formula  case  theory  remark  initial-state Zn 1s core-level shift (CLS) from the mean Zn binding energy in the defect-free film [eV]  initial-state Zn 1s core-level binding energy shift relative to the same atom in the defect-free structure [eV]
amorphous InGaZnO4  Zn atom (bonded to 5 O; 2.60 Å from the defect) at interstitial H (charge +1; as a hydroxyl; nearest metals Ga at 2.3 Å, Ga at 2.4 Å, Zn at 2.6 Å, Zn at 2.6 Å and Ga at 2.9 Å)  r²SCAN  not checked against measurements; a learned potential made the glass; without the cell's charged background, about 0.2 eV higher per unit of positive charge; with the core hole its sign may differ  0.15  0.07